Simulation summary

Formula & System & Theory & Remark & Thermochemical threshold at 0 K [eV] \\
\hline
the gas-phase dissociative electron attachment e⁻ + SiF3(NH2) → SiF3⁻ + NH2 & - & B2GP-PLYP-D3(BJ)//ωB97X-D3(BJ) & not checked against measurements & 2.72 \\
e + Rh(NH$_2$) → Rh+ + NH$_2$- + e (ion-pair production, gas phase) & - & PBE0-D3(BJ)//ωB97X-D3(BJ) & not checked against measurements; an atom's spin-orbit lowering may be too small & 9.49 \\
gas-phase dissociative electron attachment e⁻ + Rh(OMe)2 → Rh(OMe)⁻ + OCH3 & - & ωB97M-V//ωB97X-D3(BJ) & not checked against measurements; a ground state's spin is unsure; spin-contaminated & 1.95 \\
the gas-phase dissociative ionization e⁻ + GeH2(NCMe) → GeH(NCMe)⁺ + H + 2 e⁻ & NCMe: acetonitrile & PBE0-D3(BJ)//ωB97X-D3(BJ) & not checked against measurements & 8.96 \\
dissociative ionization of gaseous BH$_2$(NCO) to BH$_2$⁺ + NCO + 2e⁻ by electron impact & - & r2SCAN-D4//ωB97X-D3(BJ) & not checked against measurements & 14.27 \\
gas-phase DEA reaction SiOCl$_2$ + e⁻ → SiCl$_2$⁻ + O & - & r2SCAN-D4//ωB97X-D3(BJ) & not checked against measurements & 4.28 \\
electron-induced dipolar dissociation of gaseous SnClBr into Cl⁻ and SnBr⁺ & - & ωB97M-V//ωB97X-D3(BJ) & not checked against measurements & 7.39 \\
gas-phase DEA reaction TiCl$_2$Br + e⁻ → TiClBr⁻ + Cl & - & ωB97M-V//ωB97X-D3(BJ) & not checked against measurements; a ground state's spin is unsure & 3.03 \\
Ga(NH$_2$)$_2$⁻ + NH$_2$ channel of dissociative attachment to Ga(NH$_2$)$_3$ in the gas phase & - & r2SCAN-D4//ωB97X-D3(BJ) & not checked against measurements & 2.21 \\
e + Bi(SH) → Bi+ + SH- + e (ion-pair production, gas phase) & - & PBE0-D3(BJ)//ωB97X-D3(BJ) & not checked against measurements; an atom's spin-orbit lowering may be too small & 7.52 \\
gas-phase ion-pair formation e⁻ + Mo(NtBu)Br → Mo(NtBu)⁺ + Br⁻ + e⁻ & - & ωB97M-V//ωB97X-D3(BJ) & not checked against measurements & 7.07 \\
HfH$_3$⁻ + SH channel of dissociative attachment to HfH$_3$(SH) in the gas phase & - & B2GP-PLYP-D3(BJ)//ωB97X-D3(BJ) & not checked against measurements; a ground state's spin is unsure & 3.88 \\
gas-phase dissociative electron attachment e⁻ + MoCp2(OH)2 → MoCp(OH)2⁻ + Cp & - & PBE0-D3(BJ)//ωB97X-D3(BJ) & not checked against measurements & 1.60 \\
gas-phase ion-pair formation e⁻ + BMe2(NMe2) → BMe(NMe2)⁺ + CH3⁻ + e⁻ & - & ωB97M-V//ωB97X-D3(BJ) & not checked against measurements & 9.89 \\
SiO⁻ + OH channel of dissociative attachment to SiO(OH) in the gas phase & - & B2GP-PLYP-D3(BJ)//ωB97X-D3(BJ) & not checked against measurements & 2.55 \\
gas-phase ion-pair formation e⁻ + SiMe2(OMe)2 → SiMe(OMe)2⁺ + CH3⁻ + e⁻ & - & ωB97M-V//ωB97X-D3(BJ) & not checked against measurements & 9.91 \\
gas-phase dissociative ionization e⁻ + BCl(NEtMe) → B(NEtMe)⁺ + Cl + 2 e⁻ & - & PBE0-D3(BJ)//ωB97X-D3(BJ) & not checked against measurements & 11.75 \\
gas-phase dissociative ionization e⁻ + TaF5(PMe3) → TaF5 + PMe3⁺ + 2 e⁻ & - & B2GP-PLYP-D3(BJ)//ωB97X-D3(BJ) & not checked against measurements & 9.08 \\
gas-phase dissociative ionization e⁻ + GeH3(NEt2) → GeH3⁺ + NEt2 + 2 e⁻ & - & PBE0-D3(BJ)//ωB97X-D3(BJ) & not checked against measurements & 10.81 \\
gas-phase ion-pair formation e⁻ + GaMe2(NSi2H6) → GaMe(NSi2H6)⁺ + CH3⁻ + e⁻ & - & B2GP-PLYP-D3(BJ)//ωB97X-D3(BJ) & not checked against measurements & 9.43 \\
the gas-phase ion-pair formation e⁻ + ZnMe(NEt2) → Zn(NEt2)⁺ + CH3⁻ + e⁻ & - & PBE0-D3(BJ)//ωB97X-D3(BJ) & not checked against measurements & 10.22 \\
gas-phase dissociative electron attachment e⁻ + Se(NH2)(OiPr) → Se(NH2) + OiPr⁻ & - & B2GP-PLYP-D3(BJ)//ωB97X-D3(BJ) & not checked against measurements & 0.53 \\
gas-phase ion-pair formation e⁻ + GeH(NMe2) → GeH⁺ + NMe2⁻ + e⁻ & - & r2SCAN-D4//ωB97X-D3(BJ) & not checked against measurements & 10.78 \\
the gas-phase dissociative ionization e⁻ + TiI2 → TiI⁺ + I + 2 e⁻ & - & PBE0-D3(BJ)//ωB97X-D3(BJ) & not checked against measurements; includes a large, rough spin-orbit shift & 10.44 \\
the gas-phase dissociative electron attachment e⁻ + InMe2(NEt2) → InMe2⁻ + NEt2 & - & r2SCAN-D4//ωB97X-D3(BJ) & not checked against measurements & 1.21 \\
gas-phase dissociative ionization e⁻ + TeCl(NMe2) → TeCl + NMe2⁺ + 2 e⁻ & - & ωB97M-V//ωB97X-D3(BJ) & not checked against measurements; a ground state's spin is unsure; the ion is taken intact, though it has a lower isomer & 10.74 \\
e + Rh(NO) → Rh+ + NO- + e (ion-pair production, gas phase) & - & CCSD(T)//ωB97X-D3(BJ) & not checked against measurements; some of this molecule's thresholds have a large triples correction; an atom's spin-orbit lowering may be too small & 10.22 \\
dissociative ionization of gas-phase SO$_2$F$_2$ by electron impact to give SO$_2$F⁺ + F + 2e⁻ & - & ωB97M-V//ωB97X-D3(BJ) & not checked against measurements & 15.15 \\
gas-phase dissociative electron attachment e⁻ + GeH2Me → GeHMe + H⁻ & - & B2GP-PLYP-D3(BJ)//ωB97X-D3(BJ) & not checked against measurements & 1.83 \\
gas-phase dissociative electron attachment e⁻ + InMeI → InI + CH3⁻ & - & r2SCAN-D4//ωB97X-D3(BJ) & not checked against measurements & 0.77 \\
electron-induced dipolar dissociation of gaseous CoF(NH$_2$) into F⁻ and Co(NH$_2$)⁺ & - & PBE0-D3(BJ)//ωB97X-D3(BJ) & not checked against measurements & 9.32 \\
gas-phase dissociative electron attachment e⁻ + GaMe2(OCH2CF3) → GaMe2⁻ + OCH2CF3 & - & PBE0-D3(BJ)//ωB97X-D3(BJ) & not checked against measurements & 3.21 \\